Calculations on interstitial Cu (Cu_i) in zinc molybdate (P-1) with DFT-r2SCAN yield a Cu binding energy (one added atom) of -1.97 eV, a relaxation volume of one Cu interstitial of 8.4 Å^3 and a net cell magnetic moment change ΔM for one added Cu atom of 1 Bohr magnetons.

With DFT-r2SCAN, we obtain for interstitial Cu (Cu_i) in Ca11Al14O32 (C2) (remark: may include the filling of a band) a Cu binding energy (one added atom) of -2.25 eV.

With r2SCAN+rVV10, we obtain for interstitial Cu (Cu_i) in Mg2Sn3Se6S2 (P213) (remark: may include the filling of a band) a Cu binding energy (one added atom) of 0.19 eV.

Calculations on interstitial Cu (Cu_i) in Mg3In28CrN32 (P3m1) with DFT-r2SCAN (remark: may include the filling of a band) yield a Cu binding energy (one added atom) of -0.88 eV.

With DFT-r2SCAN, we obtain for interstitial Cu (Cu_i) in V2Mo4O17 (P-1) (remark: may include the filling of a band) a Cu binding energy (one added atom) of 0.33 eV.

With r2SCAN+rVV10, we obtain for interstitial Cu in In4Se5S (Imm2) (remark: may include the filling of a band) a Cu binding energy (one added atom) of 0.28 eV.

With r2SCAN+rVV10, we obtain for interstitial Cu (Cu_i) in Cd14TiSe16 (P-42m) (remark: may include the filling of a band) a Cu binding energy (one added atom) of -0.47 eV.

With DFT-r2SCAN, we obtain for interstitial Cu (Cu_i) in Mg5Re2N8 (Pm) (remark: with one Mg atom pushed out of its site, may include the filling of a band) a Cu binding energy (one added atom) of -0.81 eV.

Calculations on interstitial Cu (Cu_i) in Mg2Hf3Se8 (P213) with r2SCAN+rVV10 (remark: may include the filling of a band) yield a Cu binding energy (one added atom) of -0.69 eV.

Calculations on interstitial Cu (Cu_i) in CdZnSeS (R3m) with DFT-r2SCAN (remark: may include the filling of a band) yield a Cu binding energy (one added atom) of -1.99 eV.

With DFT-r2SCAN, we obtain for interstitial Cu (Cu_i) in CrZr2O4(AsO4)2 (Pbcn) (remark: may include the filling of a band) a Cu binding energy (one added atom) of -0.46 eV.

With DFT-r2SCAN, we obtain for interstitial Cu (Cu_i) in ζ-vanadium pentoxide (remark: may include the filling of a band) a Cu binding energy (one added atom) of 1.04 eV.